DFT results

At the DFT (PBE) level, tetragonal Nd₅As₂Te (space group I4/mcm, tetragonal) shows a volume of 28.1 A^3/atom. According to DFT (r2SCAN), orthorhombic WRuB₂ (space group Pmc2₁, orthorhombic) has a net magnetization of 0.00 Bohr magnetons per atom. At the r2SCANh level, rhombohedral TeO₃ (space group R3̄c, rhombohedral) shows a net magnetization of 0.00 Bohr magnetons per atom. According to DFT (r2SCAN), Li5SbS4 (space group R-3m) has a net magnetization of 0.00 Bohr magnetons per atom. According to G0W0 with spin-orbit coupling, tetragonal Cs₂Li₄Te₂Se (space group I4/mmm, tetragonal) has a calculated bandgap of 3.78 eV. According to DFT (r2SCAN), BaSrSbO3N (space group Imm2) has a net magnetization of 0.00 Bohr magnetons per atom. According to DFT (r2SCAN), rhombohedral Lu₂Pt₃Au₃ (space group R3̄m, rhombohedral) has a ρ of 17.83 g cm⁻³, an E_coh of 5.35 eV per atom and a total density of states (TDOS) at EF of 0.42 per eV per atom. According to DFT (r2SCAN), NbW8Cr (space group P4/mmm) has a volume of 15.7 A^3/atom. At the r2SCAN linear response level, MnI2 (space group P42/nmc) (transition: Néel) shows a Néel temperature in the mean-field approximation (linear response) of 238 K, a θCW (linear response) of -241 K, a magnon band width W_mag (linear-response method) of 25 meV and a magnon velocity from linear response of 11.2 km/s. In the lab, MnI2 (phase not stated) shows a Curie-Weiss temperature of -4 K (35 to 200 K). According to DFT (r2SCAN), vacancy-ordered double perovskite Cs₂PtI₆ has a net magnetization of 0.00 Bohr magnetons per atom. According to DFT (PBEsol), cubic Ba₂LaTaO₆ (space group Fm3̄m, cubic) has a ρ of 7.10 g cm⁻³. According to DFT (PBE), tetragonal NaCoAs (space group P4/nmm, tetragonal) has a volume of 17.8 A^3/atom.